First-principles data

According to DFT-r2SCAN, LaCu2Ge3 in I4/mmm, #139 has a calculated density of 7.27 g/cm3.
According to r2SCAN+rVV10, Y4PTe2S in P2/m has a Re εr at 633 nm wavelength of 2.3 and an imaginary part of the dielectric function at 633 nm of 10.
At the r2SCAN+U+rVV10 level, CrSbBr6 in C2, #5 shows an absolute value of eQV_zz/h at the antimony nucleus of 14.2 MHz and a maximum antimony nuclear quadrupole resonance (NQR) frequency of 4.10 MHz.
According to r2SCAN+U, RbBa2CeBr8 in P2/m, #10 has a magnetic moment on the cerium atom of 1.01 Bohr magnetons.